{"compound": "CuPt-ordered InAlP2", "space_group": "R3m, no. 160", "method": "HSEsol", "net spin moment [μB per atom]": 0.00}
{"compound": "CdFe2Se4", "space_group": "P222", "method": "r²SCAN+rVV10", "net spin moment [μB per atom]": 0.00}
{"compound": "monoclinic Rb2Co2O5", "space_group": "C2/m, no. 12", "method": "r²SCAN+U", "net spin moment [μB per atom]": 0.00}
{"compound": "cubic LuHgF3", "space_group": "Pm-3m, no. 221", "method": "HSE06", "net spin moment [μB per atom]": 0.00}